Crystal; Symmetry; Functional; Energy of mixing from Ga4BNP4 and In4BNP4 in the Cm structure [meV/atom]
In2Ga2BNP4; No. 8; HSE06; 36.37